- wurtzite GaN in P6₃mc, point defect Coᵢ, charge +2, spin 3/2, about C3v symmetry, nucleus: Ga with 4 N at 1.84 to 2.09 Å and 1 Co at 2.33 Å, 2.33 Å from the atom with the most spin, mean of 3 alike: HSE quadrupole coupling eQVzz/h of ⁶⁹Ga -51.0 MHz, field-gradient asymmetry η 0.45, net spin on the atom (in its Voronoi cell) -0.005 electrons, net s spin on the atom (in its PAW sphere) -0.003 electrons, net p spin on the atom (in its PAW sphere) -0.001 electrons, net d spin on the atom (in its PAW sphere) -0.001 electrons